- tetragonal AsCsMg (space group P4/nmm): DFT (LDA) (remark: without LO-TO splitting) highest Γ-point phonon frequency 296 cm-1
- CrB-type SiY (space group Cmcm), -4.5% axial strain along [010] at fixed cross-section: CHGNet 0.3.0 (machine-learned potential) (remark: without LO-TO splitting) highest Γ-point phonon frequency 245 cm-1